DFT results

| Compound | Space group | Method | Assured density-of-states mass of the holes in HSE06 [mₑ] |
|---|---|---|---|
| TlInCl$_2$ | P4/mmm, no. 123 | HSE06 hybrid DFT | 0.46 |